Computed values

gas-phase formation of TaF₄I and AlFI₂ from TaF₅ and AlI₃ via ligand exchange; collision-limit rate theory on PW6B95-D3(BJ)//ωB97X-D3(BJ) (remark: not checked against measurements; no saddle was found, and the real rate may be far lower); decadic logarithm of an upper limit on the reaction rate constant in cm³ per molecule per second at 100 °C in the high-pressure limit -10.7; decadic logarithm of an upper limit on the reaction rate constant in cm³ per molecule per second at 200 °C in the high-pressure limit -10.3; decadic logarithm of an upper limit on the reaction rate constant in cm³ per molecule per second at 300 °C in the high-pressure limit -10.0; decadic logarithm of an upper limit on the reaction rate constant in cm³ per molecule per second at 400 °C in the high-pressure limit -9.9
tetragonal SrTiO₃, Mg_Ti, charge -2, atom: O with 1 Ti at 1.84 Å, 1 Mg at 2.03 Å and 4 Sr at 2.60 to 2.87 Å, 2.0 Å from the defect; r²SCAN ΔSCF (remark: such values missed their lab check); O 1s core-level shift relative to the same site in the perfect crystal -0.19 eV; O 1s XPS chemical shift vs. the mean of all oxygen sites in the defect-free crystal -0.20 eV; initial-state component of the oxygen 1s XPS chemical shift, referenced to the same crystallographic site in the defect-free host -0.35 eV; core-hole screening component of the oxygen 1s XPS chemical shift vs. the same crystallographic site in the defect-free crystal 0.16 eV
the reaction HCOOH* → HCO* + OH* on Mo(111); RPBE//rev-vdW-DF2; activation energy (E_a) relative to the adsorbed reactant state 0.08 eV; transition-state level on the energy profile, with the gas-phase reactant as zero -0.82 eV
non-crystalline In–Ga–Zn oxide with [In]:[Ga]:[Zn] = 1:3:2, O atom (bonded to 1 In and 2 Ga; 3.62 Å from the defect) at an O vacancy holding one H (charge +1; as H on metal; the missing O was bonded to 2 In, 1 Ga and 1 Zn; nearest metals In at 2.1 Å, In at 2.2 Å, Ga at 2.2 Å, Zn at 2.6 Å and Zn at 3.6 Å); r2SCAN meta-GGA (remark: such values missed their lab check; a learned potential made the glass); ¹⁷O QCC (C_Q) 4.68 MHz; EFG tensor asymmetry 0.50
native copper oxide modeled as Cu₂O(100) with 5.6 bridging OH nm⁻², reaction Ru(dmpd)2 → C14H21Ru* + H* (by C-H scission; Ru(dmpd)2 = bis(2,4-dimethylpentadienyl)ruthenium), cell footprint 1.43 nm²; r²SCAN+rVV10; partial charge of the reacting Cu atom at the transition state from Bader analysis 0.53 e; partial charge of the reacting O atom at the transition state from Bader analysis -1.16 e; partial charge of the reacting C atom at the transition state from Bader analysis -0.48 e; partial charge of the reacting H atom at the transition state from Bader analysis 0.43 e
orthorhombic HfAl [Cmcm], 0.2 at% Hf above stoichiometry; RPBE + transition-state theory with r²SCAN vibrations (remark: the same calculation in r2SCAN missed its lab check on diffusion in compounds; a lower path may exist); Arrhenius activation energy of the b-axis net-transport diffusion coefficient (not the tracer one) of Hf at 300 °C 3.36 eV; log10 of the mass-transport (non-tracer) diffusion coefficient of Hf along the b axis in cm²/s at 100 °C -49.2; log10 of the mass-transport (non-tracer) diffusion coefficient of Hf along the b axis in cm²/s at 300 °C -33.3; log10 of the mass-transport (non-tracer) diffusion coefficient of Hf along the b axis in cm²/s at 400 °C -28.9
HfO₂ in the tetragonal P42/nmc structure with Pb replacing 6.25% of the cations, charge-balanced by vacancies on 3.12% of the O sites, stress-free, Hf₃₀Pb₂O₆₂ SQS supercell, one configuration; r²SCAN+rVV10 (remark: this method missed its lab check; the tetragonal cell is distorted, and is tetragonal only on average); average low-frequency dielectric constant at constant strain 27.0; smallest principal component of the clamped static dielectric tensor 23.9; intermediate principal value of the clamped static dielectric tensor 26.9; greatest principal value of the static relative permittivity tensor at zero strain change 30.3
gas-phase reaction Lu(OtBu)3 → Lu(OtBu)2 + OtBu; a collision-limit estimate on ωB97M(2)//PBE0-D3(BJ) (remark: not checked against measurements); upper-limit estimate of log10(k_∞ / s⁻¹) at T = 200 °C -30.5; upper-limit estimate of log10(k_∞ / s⁻¹) at T = 300 °C -21.9; upper-limit estimate of log10(k_∞ / s⁻¹) at T = 400 °C -15.8